Simulation summary

m-zirconia, N–La defect pair (N_O–La_Zr), charge -1, spin 1/2, on the O site with 4 Zr at a mean 2.21 Å, about C1 symmetry, nucleus: Zr with 6 O at 2.05 to 2.36 Å and 1 N at 2.19 Å, 2.19 Å from the atom with the most spin by PBEsol on HSE06 geometries (remark: this charge is never the stable one; the isotropic part is numerically unsure by about 3 MHz; the isotropic part lacks core polarization) -> isotropic ⁹¹Zr hyperfine coupling a 9.86 MHz
HZO (Pc, No. 7), Ti–Sr defect pair (Ti_Hf–Sr_Hf), polar orthorhombic phase, Hf and Zr in alternate (001) planes, charge -1, spin 1/2, about C1 symmetry, nucleus: Zr with 7 O at 2.02 to 2.30 Å, 3.97 Å from the atom with the most spin by HSE06 (remark: this charge is never the stable one; the isotropic part is numerically unsure by about 3 MHz; the isotropic part lacks core polarization) -> isotropic ⁹¹Zr hyperfine coupling a -18.8 MHz